Calculated properties

Q: What does r2SCAN give for triclinic GaSnCsF6 (P1, no. 1) (-3.6% uniaxial strain parallel to [001]) (remark: doubtful)?
A: The lowest ω_opt(Γ) (< 0 if imaginary) is 28.16 cm⁻¹.

Task: estimate the PBEsol result for tetragonal SnAg2MgTe4 (P-42m, no. 111).
Answer: lowest ω_opt(Γ) (< 0 if imaginary) 21.00 cm⁻¹